Computed values

formula; symmetry; system; functional; result
calcium tin fluoride (CaSn2F6); P-1, No. 2; (010)-oriented surface, F-terminated, with SnF beneath, from the bulk band edges; DFT-HSE06; conduction band minimum below the vacuum level 2.3 eV
lithium niobium oxide (LiNbO2); P63/mmc, No. 194; V_O center; r2SCAN with HSE06 band edges; emission FWHM at 300 K for hole capture in charge state -1 0.37 eV
beta-NbON; -; V_N center; DD-RSH-CAM; "(+3/+1) charge transition level above the VBM 1.54 eV; (+3/+1) charge transition level below the CBM 1.29 eV"
orthorhombic-I ZrO2; Pbca; Cr on Zr's site; DFT-HSE06; "(-1/-2) charge transition level above the VBM 4.23 eV; (-1/-2) charge transition level below the CBM 1.15 eV"